DFT results

At the r2SCAN+rVV10 and r2SCAN level, Sn2ZnSe4 [C2] (remark: signs depend on the cell's orientation) shows a piezoelectric polarisation per unit strain, e14 of -0.14 C/m², a piezoelectric polarisation per unit strain, e16 of -0.17 C/m², a piezoelectric polarisation per unit strain, e21 of 0.03 C/m², a piezoelectric polarisation per unit strain, e22 of -0.30 C/m², a piezoelectric polarisation per unit strain, e23 of 0.07 C/m² and a piezoelectric polarisation per unit strain, e25 of -0.05 C/m².